{"formula": "CuLaO3", "sg": "Imma", "case": "zinc substituting for copper (ZnCu), 1 in 8", "xc": "r2SCAN meta-GGA", "substitution energy [eV]": -1.17}
{"formula": "Cd3PbS4", "sg": "Pm", "case": "neutral cadmium-on-lead antisite (CdPb), 32-atom cell, from the pure elements", "xc": "HSE06 hybrid DFT", "remark": "doubtful: it includes the strain energy of another functional's geometry", "formation energy [eV]": -0.89}